Task: estimate the HSE06 with spin–orbit coupling result for Ga substituting for Si in the film (site 10, 4 Ti and 3 Si neighbors) of the amorphous Ti0.50Si0.50/Si contact (wide sample 10).
Answer: dopant segregation energy referenced to the bulk -1.28 eV and shift in the Schottky barrier for electrons -0.007 eV